r2SCAN+rVV10 predicts that C10H6Br2O in P2_12_12_1 has an average Bader volume per C atom of 10.3 Å3, an average Bader volume per H atom of 5.9 Å3, an average Bader volume per O atom of 16.0 Å3 and an average Bader volume per Br atom of 34.2 Å3. r2SCAN predicts that Sr2Cu3P4 in Ibam has an average Bader volume per Sr atom of 17.8 Å3, an average Bader volume per Cu atom of 13.2 Å3 and an average Bader volume per P atom of 22.4 Å3. r2SCAN gives Ba3GeO5 in P-43m an average Bader volume per Ba atom of 25.9 Å3, an average Bader volume per Ge atom of 8.5 Å3 and an average Bader volume per O atom of 17.4 Å3. r2SCAN gives CaLaNi6Pt2B2 in P6/mmm an average Bader volume per Ca atom of 12.6 Å3, an average Bader volume per La atom of 18.8 Å3, an average Bader volume per Ni atom of 12.2 Å3, an average Bader volume per Pt atom of 20.6 Å3 and an average Bader volume per B atom of 7.8 Å3. r2SCAN predicts that Ra2SrUO6 in P2_1/c has an average Bader volume per Ra atom of 28.0 Å3, an average Bader volume per Sr atom of 16.1 Å3, an average Bader volume per U atom of 13.9 Å3 and an average Bader volume per O atom of 15.7 Å3. r2SCAN+U predicts that ZnSc2VO6 in P1 has an average Bader volume per Zn atom of 9.5 Å3, an average Bader volume per Sc atom of 8.4 Å3, an average Bader volume per V atom of 7.0 Å3 and an average Bader volume per O atom of 12.7 Å3. r2SCAN predicts that ZrRh in Pnma has an average Bader volume per Zr atom of 13.9 Å3 and an average Bader volume per Rh atom of 22.3 Å3. r2SCAN+rVV10 predicts that CaSn2Cl6 in P2_1/c has an average Bader volume per Ca atom of 13.6 Å3, an average Bader volume per Sn atom of 24.0 Å3 and an average Bader volume per Cl atom of 30.1 Å3. r2SCAN gives Cu2O in Cmcm an average Bader volume per Cu atom of 14.1 Å3 and an average Bader volume per O atom of 11.0 Å3. r2SCAN predicts that Ti2CAs in P6_3/mmc has an average Bader volume per Ti atom of 9.0 Å3, an average Bader volume per C atom of 13.8 Å3 and an average Bader volume per As atom of 21.2 Å3. r2SCAN+rVV10 predicts that Cs3La3US8 in R-3m has an average Bader volume per Cs atom of 38.1 Å3, an average Bader volume per La atom of 21.7 Å3, an average Bader volume per U atom of 20.0 Å3 and an average Bader volume per S atom of 35.0 Å3. r2SCAN+rVV10 gives Gd2O2IBr in P4mm an average Bader volume per Gd atom of 15.8 Å3, an average Bader volume per O atom of 12.4 Å3, an average Bader volume per I atom of 42.5 Å3 and an average Bader volume per Br atom of 35.0 Å3. r2SCAN gives Pt5SiBi in P4/mmm an average Bader volume per Pt atom of 18.6 Å3, an average Bader volume per Si atom of 7.1 Å3 and an average Bader volume per Bi atom of 17.1 Å3. r2SCAN+rVV10 predicts that C6H18FeHgN4Sb2Se5 in P-1 has an average Bader volume per N atom of 11.9 Å3, an average Bader volume per H atom of 5.4 Å3, an average Bader volume per Hg atom of 25.5 Å3, an average Bader volume per Fe atom of 12.3 Å3, an average Bader volume per Sb atom of 27.3 Å3 and an average Bader volume per C atom of 7.6 Å3. r2SCAN gives Ti3Mn2Ag in P4/mmm an average Bader volume per Ti atom of 10.6 Å3, an average Bader volume per Mn atom of 16.7 Å3 and an average Bader volume per Ag atom of 21.5 Å3. r2SCAN gives Sc2CoNiGa10 in P4/mmm an average Bader volume per Sc atom of 11.0 Å3, an average Bader volume per Co atom of 13.7 Å3, an average Bader volume per Ni atom of 13.8 Å3 and an average Bader volume per Ga atom of 17.2 Å3.